DFT results

DFT (PBE) run on AlB2-type ScB2 (P6/mmm), +1.6% biaxial strain in the (10-10) plane, other dimensions held finished: density of states within about 0.2 eV of the Fermi level = 0.320 states/eV per atom, mean Fermi velocity = 5.861 10⁵ m/s, energy relative to the unstrained cell = 7.818 meV/atom, mean in-plane stress, positive in tension = 7.437 GPa
DFT (PBEsol) run on ScInN2 (P-4m2) finished: density = 5.283 g/cm³, mean distance to the nearest neighbour = 2.107 Å, lattice constant a = 3.493 Å, lattice constant c = 4.836 Å, mean distance from the Sc site to its 4 nearest neighbours = 2.088 Å
DFT (PBE) run on hcp La, biaxial ε∥ = -2.25%, (10-10) plane finished: density of states within about 0.2 eV of the Fermi level = 1.857 states/eV per atom
DFT (PBEsol) run on Mg2GeO4 (Fd-3m), +2.25% biaxial strain in the (001) plane, other dimensions held (remark: doubtful) finished: hole mass (harmonic mean over directions) = 0.884 m_e